Computed values

Crystal; Symmetry; Case; Theory; Workfunction [eV]
Zr2Se3Te; Cm; sheet, 1 layer; PBE+D3(BJ); 4.96